Simulation summary

Task: estimate the rev-vdW-DF2//r2SCAN+rVV10 result for the reaction CH3* → CH3(g) (desorption of a radical) at a surface C atom on 4H-SiC(000-1) that is otherwise covered with H (H* on an C next to the site, 0.98 nm² cell) (remark: not checked against measurements).
Answer: desorption energy 3.85 eV

Task: estimate the rev-vdW-DF2//r2SCAN+rVV10 result for the reaction C2H5* → C2H5(g) (desorption of a radical) at a surface N adatom on otherwise H-covered AlN(0001)-2×2 with N adatoms (a neighbouring Al bears H, 1.00 nm² cell) (remark: not checked against measurements).
Answer: desorption energy 4.09 eV

Q: What does HSE06-D3(BJ)//r2SCAN+rVV10 give for the reaction CH3* → CH3(g) (desorption of a radical) at a surface P atom on H-terminated In0.5Ga0.5P(001)-(2×2) apart from the reaction site (one H on each dimer, a neighbouring P bears H, 1.28 nm² cell) (remark: not checked against measurements; one random arrangement of the alloy)?
A: The desorption energy is 3.27 eV.

Q: What does rev-vdW-DF2//r2SCAN+rVV10 give for the reaction Ga(CH3)2* → GaCH3* + CH3(g) (desorption of a radical) at a surface As atom on otherwise bare GaAs(110) (slab model with a 1.35 nm² lateral cell) (remark: not checked against measurements; includes a rearrangement of the surface)?
A: The desorption energy is 2.60 eV.

Q: What does RPBE//r2SCAN+rVV10 give for the reaction C2H5* → C2H5(g) (desorption of a radical) at a surface In atom on otherwise bare InP(001)(2×4) mixed-dimer surface (next to an unterminated P atom, 2.77 nm² supercell) (remark: not checked against measurements)?
A: The desorption energy is 0.80 eV.